Simulation summary

crystal	space group	system	theory	result
orthorhombic titanium zinc boride (Ti2ZnB2)	Cmmm, orthorhombic	-	r²SCAN	net moment 0.0 μB per atom
orthorhombic scandium chromium boride (ScCr2B4)	Immm, orthorhombic	-	r²SCAN	largest atomic moment 2.10 μB; magnetisation 0.00 T; size of the spin polarisation at Fermi level 0.0 %; lead of parallel spins over the best other order -99 meV per magnetic atom
cubic rubidium lanthanum rhenium oxide (Rb2LaReO6)	Fm-3m, cubic	-	GGA-PBE	density 6.07 g/cm³; cohesive energy 5.43 eV/atom
trigonal GaSrGeH	P3m1, trigonal	-	HSE	calculated least direct gap 1.32 eV
rhombohedral LaBN2	R-3c, rhombohedral	-	DD-RSH-CAM with spin-orbit coupling	calculated band gap 3.4 eV
KAu2GeTe4	I-42m	-	r²SCAN	net moment 0.0 μB per atom
tetragonal strontium manganese oxide (Sr5Mn5O13)	P4/m, tetragonal	double counting: following, kelvin: 600	PBEsol+DMFT at 600 K, paramagnetic	gap of the paramagnet by DMFT 1.3 eV; paramagnet's largest lasting local moment along one axis by DMFT 3.8 μB; largest instantaneous local moment along one axis by DMFT 3.95 μB
NaAl2F7	Cmcm	-	r²SCAN	density 2.98 g/cm³; energy above competing phases 7 meV/atom; cohesive energy 5.15 eV/atom
rhombohedral scandium uranium hafnium nitride (ScUHf2N4)	R3m, rhombohedral	-	r²SCAN	energy of formation -1.9 eV per atom
trigonal Th2N2Se	P-3m1, trigonal	-	HSE	energy of formation -2.1 eV per atom
orthorhombic beryllium carbonate (BeCO3)	Ama2, orthorhombic	-	PBE0	calculated least direct gap 8.97 eV; density 2.24 g/cm³; energy above competing phases -61 meV/atom
Ba3Co(CN)3	P63/m	-	GGA-PBE	energy of formation -0.6 eV per atom
orthorhombic Ru2SrGeSi	Fdd2, orthorhombic	-	r²SCAN	volume 20 Å³ per atom
tetragonal AcTeBr	P4/nmm, tetragonal	-	r²SCAN+D4	energy of formation -2.1 eV per atom
tetragonal tantalum nickel silicide (Ta4NiSi)	P4/mcc, tetragonal	-	r²SCAN+rVV10	energy of formation -0.4 eV per atom
triclinic manganese chromium oxide (Mn3Cr2O8)	P1, triclinic	-	r²SCAN	largest atomic moment 3.64 μB; magnetisation 0.46 T; lead of parallel spins over the best other order -47 meV per magnetic atom